gallium(III) nitride, Mn_Ga center, charge state +2, 2 unpaired electrons | DFT-HSE06 (remark: from a small supercell, whose images affect the defect strongly) | distance from Mn to N (the 4 nearest N): 1.81 Å | stretching force constant between Mn and N (the 4 nearest N): 10.8 eV/Å²